Simulation summary

HfZrSn$_2$O$_8$ [Cmm2] by GGA-PBE → hole effective mass (harmonic mean over directions) 1.800 mₑ
WPt$_3$ [I4/mmm], -1.5% biaxial strain parallel to (001) by PET-OMat-S (machine-learned potential) (remark: without LO-TO splitting) → ω$_{max}$(Γ) 186 cm-1
PbZrO$_2$Se [P4/mmm] by GGA-PBEsol → compression modulus 111 GPa
La2RuCuSb4 [P-4m2], +1% biaxial strain in the (100) plane by MACE-MPA-0 (machine-learned potential) → atomic volume 25.7 Å³/atom
PbOS [P4/nmm], on the lattice of MoOS by DFT-LDA → mean density of states in a window of roughly ±0.2 eV centred on E$_F$ 0.536 states/eV per atom
Mg6Zn2Te7Se [Imm2], -1.5% biaxial strain in the (001) plane by GGA-PBEsol → atomic volume 24.6 Å³/atom
Cd$_5$S$_3$SeTe [Imm2] by Stillinger-Weber (force field) → atomic volume 27.1 Å³/atom
Ti5NiBSi2 [Amm2], +2% biaxial strain in the (001) plane, other dimensions held by GGA-PBEsol → average nearest-neighbor distance 2.411 Å, shortest B–X distance (X in the first shell) 2.135 Å, longest center-to-vertex distance in the B coordination polyhedron 2.514 Å